First-principles data

Crystal	Symmetry	System	Functional	Remark	Result
antiperovskite Sc3InN	Pm-3m	+1.5% uniaxial strain along [001], other dimensions held	MACE-MPA-0 (machine-learned potential)	-	total energy per atom referenced to zero strain 2.157 meV/atom; longitudinal stress in uniaxial tension (+) or compression (−) 2.527 GPa
ordered MgGeP₁.₅As₀.₅	Pm, No. 6	[001] axis strained uniaxially by -3%	DFT (PBEsol)	-	total energy per atom referenced to zero strain 3.521 meV/atom; longitudinal stress in uniaxial tension (+) or compression (−) -1.529 GPa
A-type Y₂O₃	-	[112̄0] axis strained uniaxially by -2%	PET-OMat-S+D3(BJ) (machine-learned potential)	-	total energy per atom referenced to zero strain 1.182 meV/atom; longitudinal stress in uniaxial tension (+) or compression (−) -1.332 GPa
orthorhombic NiGe	Pnma, No. 62	+2% biaxial strain parallel to (001)	r2SCAN meta-GGA	doubtful	total energy per atom referenced to zero strain 7.888 meV/atom
ZrTe5	Cmcm	-3% biaxial strain in the (001) plane	r2SCAN+D3(BJ)	-	total energy per atom referenced to zero strain 11.56 meV/atom; average of the two in-plane principal stresses (tension taken as positive) -1.942 GPa
cubic perovskite SrSiO₃	-	-1% biaxial strain parallel to (001)	PET-OMAD-S (machine-learned potential)	-	total energy per atom referenced to zero strain 2.203 meV/atom; average of the two in-plane principal stresses (tension taken as positive) -3.651 GPa
CuAuInAlTe4	I-4	-1.6% biaxial strain in the (110) plane	DFT (PBEsol)	-	total energy per atom referenced to zero strain 4.252 meV/atom; average of the two in-plane principal stresses (tension taken as positive) -1.460 GPa
Pb₅SnZnSe₇	R3m, No. 160	+2% strain along the [0001] axis, no transverse cell relaxation	GFN1-xTB (tight binding)	doubtful: the cells may differ in a second way, such as a distortion that only some of them made, so their differences needn't come from the stated change	total energy per atom referenced to zero strain 10.76 meV/atom; longitudinal stress in uniaxial tension (+) or compression (−) 1.959 GPa
RaN₂	C2/c, No. 15	-1.5% biaxial strain parallel to (010)	PET-MAD-S 1.6 (machine-learned potential)	-	total energy per atom referenced to zero strain 1.493 meV/atom; average of the two in-plane principal stresses (tension taken as positive) -0.781 GPa
kesterite-type Cu₂ZnSnSe₄	-	[100] axis strained uniaxially by -3%	PET-OMat-S (machine-learned potential)	-	total energy per atom referenced to zero strain 2.575 meV/atom; longitudinal stress in uniaxial tension (+) or compression (−) -1.110 GPa
CaRh₃Ge₂	P6/mmm, No. 191	[0001] axis strained uniaxially by -2%	HSE06 hybrid DFT	-	total energy per atom referenced to zero strain 4.476 meV/atom; longitudinal stress in uniaxial tension (+) or compression (−) -4.077 GPa
Nb₂GaC MAX phase	-	+2.4% strain along the [112̄0] axis, no transverse cell relaxation	PET-OMat-S (machine-learned potential)	-	total energy per atom referenced to zero strain 7.360 meV/atom; longitudinal stress in uniaxial tension (+) or compression (−) 6.462 GPa
ZrPtSi	Pnma, No. 62	[001] axis strained uniaxially by -1%	r2SCAN+SOC	-	total energy per atom referenced to zero strain 1.543 meV/atom; longitudinal stress in uniaxial tension (+) or compression (−) -3.058 GPa
ZrCrSi₄C₆	Pmm2, No. 25	-3% strain along the [001] axis, no transverse cell relaxation	PET-OMat-S (machine-learned potential)	-	total energy per atom referenced to zero strain 9.809 meV/atom; longitudinal stress in uniaxial tension (+) or compression (−) -9.332 GPa
Ta3Ru	P4/mmm	+1.5% biaxial strain in the (001) plane, other dimensions held	MACE-MPA-0 (machine-learned potential)	-	total energy per atom referenced to zero strain 14.32 meV/atom; average of the two in-plane principal stresses (tension taken as positive) 8.584 GPa
CoPtIr2Ge2Si6	Pm	-3% biaxial strain in the (001) plane, other dimensions held	MACE-MPA-0 (machine-learned potential)	-	total energy per atom referenced to zero strain 33.11 meV/atom; average of the two in-plane principal stresses (tension taken as positive) -12.05 GPa